Simulation summary

C24H24I2S2Si2 [P-1] was studied in r2SCAN+SOC, where its band gap Eg including spin-orbit coupling (r2SCAN) equals 1.27 eV.
BaYMgNbO6 [P1] was studied in r2SCAN+SOC, where its band gap Eg including spin-orbit coupling (r2SCAN) equals 3.94 eV.